Zr6RuSb2 in P-62m / r2SCAN / rigidity modulus: 61 GPa / Young's modulus of elasticity: 156 GPa
Ni7Ge3 in C2/m / r2SCAN / rigidity modulus: 56 GPa / Young's modulus of elasticity: 154 GPa
Sc6HfSe8 in P4_332 / r2SCAN / rigidity modulus: 50 GPa / Young's modulus of elasticity: 124 GPa
Cs3C14 in C2/m / r2SCAN+rVV10 / net magnetization: 0.00 Bohr magnetons per atom
N-diniobium pentoxide / DD-r2SCANH with spin-orbit coupling / calculated VBM–CBM gap: 3.69 eV [observed: Nb2O5 (phase not stated): band gap = 3.48 eV]
Fe9Ga(100) slab in P4/m / RPBE (remark: on (100), next to Fe) / RPBE dissociative adsorption energy of N2 (adjacent fragments): -1.09 eV
Ga4Al2SbAs5 in P3m1, (11-20) surface / r2SCAN+rVV10 / surface energy σ: 0.73 J/m^2
GdTa3O9 in P2_1/m / HSE06 / calculated VBM–CBM gap: 4.88 eV